DFT-LDA predicts that KHS in #11 (ε_biax = -2.4% in the (001) plane) (remark: doubtful: it relaxed to a cell whose proportions differ from the given one's by over 8%) has a theoretical bandgap of 3.33 eV.
evGW0@PBEsol predicts that Ge3Si11 in I-4m2 (on the lattice of Sn3Si11) has a theoretical bandgap of 0.95 eV.
HSE06 hybrid DFT predicts that BaRuNiGe2 in I-4m2 has a D(E) averaged from about 0.2 eV below to about 0.2 eV above E_F of 0.232 states/eV per atom, a shear modulus (VRH average) of 44.05 GPa, a Hill Young's modulus E_H of 108.9 GPa, an elastic modulus C11 of 151.9 GPa, an elastic modulus C12 of 50.60 GPa and an elastic modulus C13 of 48.16 GPa.
r2SCAN+SOC predicts that HfYGe in #129 has a cell volume per atom of 22.8 Å³/atom.